DFT results

The neutral O vacancy (V_O) (site 3 of 3) in KH3Cu2P2O8F2 in C2/m, monoclinic (cell size N_atoms = 36) was studied in r²SCAN, where its total spin magnetic moment of the cell equals 4 Bohr magnetons and its largest local magnetic moment (spin contribution) equals 0.752 Bohr magnetons.
Within MACE-MPA-0 (machine-learned potential), Co4Cu in P-6m2, hexagonal is found to have a stiffness matrix element C44 of 62.94 GPa and a ν_VRH of 0.309.
Ca4Au3Sb in I4/mmm, tetragonal was studied in GGA-PBEsol (remark: doubtful), where its average DOS within approximately ±0.4 eV of the Fermi level equals 0.454 states/eV per atom.
the HfMoSi4 (110) surface in P4/mmm, tetragonal (4.5-Å-thick slab) was studied in TM, where its surface energy σ equals 2.15 J/m2.